DFT results

Compound  Symmetry  Theory  Remark  Total magnetic moment per atom [Bohr magnetons per atom]
CuCrNI  R3m, #160  r2SCAN+rVV10  not the ground state  0.81